First-principles data

Compound	Symmetry	Functional	Work function [eV]
Ba6Po2Ru(110) surface	Fm-3m	r2SCAN+rVV10	2.43